Computed values

compound; space group; functional; density of states within about 0.4 eV of the Fermi level [states/eV per atom]
orthorhombic ScPdGa; No. 62; HSE06; 0.359